According to r2SCAN + spin-orbit coupling, electrons in BaPt2S4 (space group P21/m) has a Seebeck coefficient at 300 K (doping 1e+18 per cm³) of -554 μV/K, a Seebeck coefficient at 300 K (doping 1e+19 per cm³) of -356 μV/K, a Seebeck coefficient at 300 K (doping 1e+20 per cm³) of -163 μV/K and a Seebeck coefficient at 300 K (doping 1e+21 per cm³) of -29 μV/K. According to r2SCAN meta-GGA, hexagonal MoSeS (space group P-6m2) has a powder d of 7.59 pm/V, a largest d with pump and harmonic polarised alike of 11.0 pm/V and a Miller ratio of 0.005 pm/V. At the r2SCAN meta-GGA level, monoclinic Pb2(C2O4)Cl2 (space group C2/m) shows a highest phonon frequency of 1728 cm-1, a highest longitudinal phonon frequency at gamma of 1728 cm-1, a mean phonon frequency of 429 cm-1, a Debye temperature of the mean phonon frequency of 823 K, a widest phonon gap of 433 cm-1 and a zero point energy of 79.8 meV/atom. At the r2SCAN + spin-orbit coupling level, n-type carriers in monoclinic Ge3Se2S (space group C2/m) (remark: The undoped crystal's own electrons and holes change the coefficient by 10 μV/K or more up to 10¹⁹ per cm³ at 300 K, up to 10¹⁹ at 600 K and up to 10²⁰ at 900 K, and the second set's often at heavier doping and lower temperature too. Those values, of which some even have their sign reversed, hang on the gap, and on giving electrons and holes the same relaxation time. r2SCAN can close a real gap. HSE06 gives these bands a gap of 0.15 eV) shows a Seebeck coefficient at 900 K (doping 1e+18 per cm³) of 38 μV/K, a Seebeck coefficient at 900 K (doping 1e+19 per cm³) of -12 μV/K, a Seebeck coefficient at 900 K (doping 1e+20 per cm³) of -206 μV/K and a Seebeck coefficient at 900 K (doping 1e+21 per cm³) of -126 μV/K. According to r2SCAN+rVV10, K2S (space group Fm-3m) has a rms displacement along one axis at 298 K (K) of 0.151 Å and a rms displacement along one axis at 298 K (S) of 0.136 Å. According to r2SCAN meta-GGA, tetragonal NaMg4V3O12 (space group I-42d) has a largest Pockels coefficient of 0.46 pm/V, a largest n3r of 2.93 pm/V and a largest n3r over the permittivity along the field of 0.34 pm/V. At the r2SCAN+rVV10 and r2SCAN level, Janus SnSeS (remark: signs depend on the cell's orientation) shows a piezoelectric strain coefficient (d15) of -5.9 pC/N, a piezoelectric strain coefficient (d22) of 1.7 pC/N, a piezoelectric strain coefficient (d31) of 0.2 pC/N and a piezoelectric strain coefficient (d33) of -2.6 pC/N. At the r2SCAN+U level, murdochite-type Ni6MnO8 (space group Fm-3m) (at 300 K) shows a cubic forces at classical thermal displacements percent of harmonic of 15, a four phonon percent of heat carrying phonons scattering of 5 and a tunnelling percent of conductivity of 3.